HSE06 predicts that Zr3Nb2N5 in C2/m (remark: doubtful: it includes the strain energy of another functional's geometry) has a formation enthalpy of -1.54 eV per atom.
PET-OMAD-S (machine-learned potential) gives Ta_Nb in Nb2Pd9Bi in #123 (1 in 4) a ΔE_sub of -0.32 eV.
HSE06 gives the (110) surface of In2SnS in I-42d (6.6 Å film) an EA of 3.94 eV.
optPBE-vdW gives ZrAgAl in #189 (remark: doubtful: it includes the strain energy of another functional's geometry) a formation enthalpy of -0.23 eV per atom.